{"formula": "orthorhombic lanthanum scandium aluminum oxide LaScAl₂O₆", "sg": "Imm2, orthorhombic", "case": "(1 0 0)-oriented surface, 7.9 Å thick", "xc": "PBEsol", "mean nearest-neighbour distance [Å]": 1.946, "slab thickness between the outermost nuclei [Å]": 7.340, "min. internuclear distance [Å]": 1.794}
{"formula": "orthorhombic hafnium niobium tantalum silicide HfNbTa₄Si₁₂", "sg": "I222, orthorhombic", "xc": "r²SCAN", "average nearest-neighbor distance around Nb (CN = 10) [Å]": 2.706}
{"formula": "orthorhombic HfK₄CS₆", "sg": "Imm2, orthorhombic", "case": "(0 1 0)-oriented surface, 5.7 Å thick", "xc": "rSCAN", "theoretical minimum direct band gap [eV]": 2.231}
{"formula": "rhombohedral sodium mercury phosphide Na₄HgP₂", "sg": "R-3m, rhombohedral", "case": "neutral point defect V_Na (10-fold site), 28 atoms/cell", "xc": "PBEsol", "remark": "doubtful", "cell spin magnetic moment [Bohr magnetons]": 0.213, "highest spin moment of any atom [Bohr magnetons]": 0.015}